Calculated properties

| formula | symmetry | functional | computed VBM–CBM gap [eV] |
|---|---|---|---|
| Sr2CrF8 | C2/m | DFT-HSE06 | 3.0 |
| RbSrSbS4 | P21/m | DFT-HSE06 | 3.1 |
| C15H10MnO7 | C2/c | DFT-HSE06 | 2.6 |
| CdInAlCl6 | P312 | DFT-HSE06 | 4.1 |
| C26H31N3O6 | P1 | DFT-HSE06 | 3.9 |
| Gd2Mn2O5S2 | I4/mmm | DFT-HSE06 | 0.3 |
| terlinguaite (Hg2OCl) | - | DFT-HSE06 | 2.9 |
| Na3B5O9·H2O | Pca21 | DFT-HSE06 | 6.5 |
| Ca2ZrF8 | I-42m | DFT-HSE06 | 8.9 |
| Mg5PdPt6 | Immm | DFT-r2SCAN | 0.0 |
| C6H7N3O2 | P21/c | DFT-HSE06 | 2.8 |
| LiRuCl6 | C2/m | DFT-HSE06 | 1.6 |